First-principles data

When rhombohedral Ga4HfSe6 (space group R-3m, No. 166) is calculated with r2SCAN+D4, the K_0 is 30 GPa. When Sm6ReO12 (space group P21/c) is calculated with r2SCAN, the K_0 is 138 GPa. When cubic BaInO3 (space group Pm-3m, No. 221) is calculated with r2SCAN, the K_0 is 118 GPa. When monoclinic PbBiHfO4Cl (space group P2_1/c, No. 14) is calculated with r2SCAN+rVV10, the K_0 is 57 GPa. When orthorhombic ScAlGe (space group Cmcm, No. 63) is calculated with r2SCAN, the K_0 is 96 GPa. When AlCl3 (space group R-3c) is calculated with r2SCAN, the K_0 is 45 GPa. When monoclinic K7GaSbP (space group C2/m, No. 12) is calculated with r2SCAN, the K_0 is 5 GPa. We ran r2SCAN on GaVO4 (space group Pc) and found that its K_0 is 6 GPa.